DFT results

- dissociation step *Zn(C₂H₅)₂ → *Zn(C₂H₅) + *C₂H₅ on Cl/Ir(111) with 6.8 Cl atoms per nm² already on the surface, 1.03 nm² cell: RPBE//rev-vdW-DF2 (remark: an adsorbed state may be short-lived; it may split as it lands; the saddle is mainly another motion than the bond's breaking; the reactant is unbound in this method, so this means little) reaction barrier measured from the adsorbed reactant 0.11 eV
- decomposition of SiH₃CH₃* to SiH₂CH₃* + H* on Co/Si-terminated CoSi(100) preloaded with 1.9 (EtCp)/nm², 1.56 nm² cell: r²SCAN+rVV10//rev-vdW-DF2 (remark: the same calculation in rev-vdW-DF2 missed its lab check on clean surfaces' barriers; it may split as it lands; the slab's lower magnetic state isn't used) reaction barrier measured from the adsorbed reactant 0.15 eV